Calculated properties

r2SCAN meta-GGA gives InAu6Ag (No. 38) a stiffness matrix element C11 of 149 GPa, a stiffness matrix element C12 of 129 GPa, a stiffness matrix element C13 of 124 GPa, a stiffness matrix element C22 of 146 GPa, a stiffness matrix element C23 of 126 GPa and a stiffness matrix element C33 of 148 GPa. r2SCAN meta-GGA predicts that LaHfF7 (P21) has a stiffness matrix element C44 of 17.9 GPa, a stiffness matrix element C55 of 17.7 GPa, a stiffness matrix element C66 of 62.0 GPa, a stiffness matrix element C15 of 4.8 GPa, a stiffness matrix element C25 of 8.0 GPa and a stiffness matrix element C35 of -6.9 GPa. r2SCAN meta-GGA predicts that Ir3NiHf2Si4 (No. 115) has a stiffness matrix element C11 of 257 GPa, a stiffness matrix element C12 of 179 GPa, a stiffness matrix element C13 of 188 GPa, a stiffness matrix element C33 of 328 GPa, a stiffness matrix element C44 of 62.7 GPa and a stiffness matrix element C66 of 110 GPa. r2SCAN meta-GGA predicts that MgRu2P (Cmcm) has a stiffness matrix element C44 of 110 GPa, a stiffness matrix element C55 of 102 GPa and a stiffness matrix element C66 of 74.8 GPa. r²SCAN+rVV10 predicts that Cr2HgO7 (No. 145) has a stiffness matrix element C11 of 49.8 GPa, a stiffness matrix element C12 of 17.9 GPa, a stiffness matrix element C13 of 20.9 GPa, a stiffness matrix element C33 of 180 GPa, a stiffness matrix element C44 of 5.9 GPa and a stiffness matrix element C14 of 2.1 GPa. r2SCAN meta-GGA predicts that HoB2C2 (P4/mbm) has a stiffness matrix element C11 of 541 GPa, a stiffness matrix element C12 of 221 GPa, a stiffness matrix element C13 of 41.0 GPa, a stiffness matrix element C33 of 243 GPa, a stiffness matrix element C44 of 96.6 GPa and a stiffness matrix element C66 of 184 GPa. r2SCAN meta-GGA predicts that Rh4MgLa2Si3 (No. 115) has a stiffness matrix element C11 of 166 GPa, a stiffness matrix element C12 of 136 GPa, a stiffness matrix element C13 of 113 GPa, a stiffness matrix element C33 of 170 GPa, a stiffness matrix element C44 of 53.8 GPa and a stiffness matrix element C66 of 49.9 GPa. r2SCAN meta-GGA predicts that Ga5AgMg6 (No. 65) has a stiffness matrix element C44 of 23.4 GPa, a stiffness matrix element C55 of 24.0 GPa and a stiffness matrix element C66 of 32.2 GPa. r²SCAN+rVV10 gives C10H9ClN4S (P-1) a stiffness matrix element C45 of 1.5 GPa, a stiffness matrix element C46 of -1.4 GPa and a stiffness matrix element C56 of -0.7 GPa. r2SCAN meta-GGA gives Rh2MgSi (No. 225) a stiffness matrix element C11 of 337 GPa, a stiffness matrix element C12 of 132 GPa and a stiffness matrix element C44 of 84.8 GPa. r²SCAN+rVV10 gives MoWSe4 (No. 35) (remark: elastically unstable) a stiffness matrix element C44 of -7.6 GPa, a stiffness matrix element C55 of 74.2 GPa and a stiffness matrix element C66 of 23.3 GPa. r2SCAN meta-GGA predicts that TiInMgS4 (No. 74) has a stiffness matrix element C44 of 38.9 GPa, a stiffness matrix element C55 of 37.2 GPa and a stiffness matrix element C66 of 10.9 GPa. r²SCAN+rVV10 predicts that AuPSe4 (No. 2) has a stiffness matrix element C24 of 8.6 GPa, a stiffness matrix element C25 of -9.1 GPa, a stiffness matrix element C26 of -9.2 GPa, a stiffness matrix element C34 of 7.4 GPa, a stiffness matrix element C35 of -11.1 GPa and a stiffness matrix element C36 of -11.8 GPa. r2SCAN meta-GGA gives In4IrCa (No. 51) a stiffness matrix element C44 of 46.8 GPa, a stiffness matrix element C55 of 43.2 GPa and a stiffness matrix element C66 of 47.9 GPa. r2SCAN meta-GGA predicts that InNi2Sc2 (No. 127) has a stiffness matrix element C11 of 172 GPa, a stiffness matrix element C12 of 79.5 GPa, a stiffness matrix element C13 of 80.3 GPa, a stiffness matrix element C33 of 142 GPa, a stiffness matrix element C44 of 49.8 GPa and a stiffness matrix element C66 of 51.1 GPa. r²SCAN+U gives Mg3Ti4P6O24 (No. 2) a stiffness matrix element C45 of -2.7 GPa, a stiffness matrix element C46 of -1.1 GPa and a stiffness matrix element C56 of 1.9 GPa. r2SCAN meta-GGA predicts that Ga3CuBa2 (No. 25) has a stiffness matrix element C44 of 15.1 GPa, a stiffness matrix element C55 of 19.1 GPa and a stiffness matrix element C66 of 20.0 GPa. r2SCAN meta-GGA predicts that SnZn2Sc3 (No. 65) has a stiffness matrix element C44 of 64.4 GPa, a stiffness matrix element C55 of 69.8 GPa and a stiffness matrix element C66 of 12.2 GPa. r2SCAN meta-GGA gives Al3GaPt2Sc2 (No. 8) a stiffness matrix element C44 of 98.6 GPa, a stiffness matrix element C55 of 72.7 GPa, a stiffness matrix element C66 of 52.1 GPa, a stiffness matrix element C15 of -1.2 GPa, a stiffness matrix element C25 of 3.2 GPa and a stiffness matrix element C35 of 0.2 GPa. r²SCAN+rVV10 gives Ta2MnSe6 (No. 12) a stiffness matrix element C46 of 10.5 GPa. r2SCAN meta-GGA gives Zr2SiSb3 (No. 115) a stiffness matrix element C11 of 177 GPa, a stiffness matrix element C12 of 70.6 GPa, a stiffness matrix element C13 of 50.6 GPa, a stiffness matrix element C33 of 209 GPa, a stiffness matrix element C44 of 47.6 GPa and a stiffness matrix element C66 of 96.6 GPa. r2SCAN meta-GGA gives Cu4NbTi (No. 71) a stiffness matrix element C44 of 52.4 GPa, a stiffness matrix element C55 of 90.9 GPa and a stiffness matrix element C66 of 53.5 GPa. r²SCAN+U predicts that Ni2P2O7 (No. 12) has a stiffness matrix element C11 of 264 GPa, a stiffness matrix element C12 of 74.9 GPa, a stiffness matrix element C13 of 107 GPa, a stiffness matrix element C22 of 238 GPa, a stiffness matrix element C23 of 134 GPa and a stiffness matrix element C33 of 245 GPa. r2SCAN meta-GGA gives Au3Pt (No. 12) a stiffness matrix element C46 of 9.5 GPa. r²SCAN+U+rVV10 gives ZnMn3O7·3H2O (R-3) a stiffness matrix element C15 of -5.7 GPa. r2SCAN meta-GGA predicts that SnRh4Y5 (No. 123) has a stiffness matrix element C11 of 158 GPa, a stiffness matrix element C12 of 69.6 GPa, a stiffness matrix element C13 of 66.4 GPa, a stiffness matrix element C33 of 151 GPa, a stiffness matrix element C44 of 33.5 GPa and a stiffness matrix element C66 of 28.0 GPa. r²SCAN+U gives NiLaB3O7 (No. 67) a stiffness matrix element C11 of 378 GPa, a stiffness matrix element C12 of 134 GPa, a stiffness matrix element C13 of 96.8 GPa, a stiffness matrix element C22 of 449 GPa, a stiffness matrix element C23 of 111 GPa and a stiffness matrix element C33 of 370 GPa. r2SCAN meta-GGA predicts that Sn13Co2 (No. 2) has a stiffness matrix element C11 of 76.8 GPa, a stiffness matrix element C12 of 27.5 GPa, a stiffness matrix element C13 of 34.8 GPa, a stiffness matrix element C22 of 108 GPa, a stiffness matrix element C23 of 44.9 GPa and a stiffness matrix element C33 of 103 GPa. r2SCAN meta-GGA gives RhMgNaF6 (No. 163) a stiffness matrix element C11 of 108 GPa, a stiffness matrix element C12 of 47.6 GPa, a stiffness matrix element C13 of 32.0 GPa, a stiffness matrix element C33 of 43.8 GPa, a stiffness matrix element C44 of 24.4 GPa and a stiffness matrix element C15 of 2.9 GPa. r2SCAN meta-GGA gives CaSrSiO4 (No. 11) a stiffness matrix element C44 of 27.5 GPa, a stiffness matrix element C55 of 52.8 GPa, a stiffness matrix element C66 of 16.9 GPa, a stiffness matrix element C15 of -32.5 GPa, a stiffness matrix element C25 of -2.3 GPa and a stiffness matrix element C35 of -5.1 GPa. r2SCAN meta-GGA predicts that ZnAu7Ca2 (No. 115) has a stiffness matrix element C11 of 95.3 GPa, a stiffness matrix element C12 of 87.9 GPa, a stiffness matrix element C13 of 82.5 GPa, a stiffness matrix element C33 of 155 GPa, a stiffness matrix element C44 of 3.1 GPa and a stiffness matrix element C66 of 34.6 GPa. r2SCAN meta-GGA gives Al6GaAg5 (No. 12) a stiffness matrix element C46 of -10.1 GPa.